Q: What does HSE06 hybrid DFT give for AlGa2B2P5 (space group Imm2)?
A: The atomic volume is 16.5 A^3/atom.